* trigonal ruthenium osmium iridium phosphide RuOsIrP2 (P3m1): DFT-r2SCAN cell volume per atom 14 Å³ per atom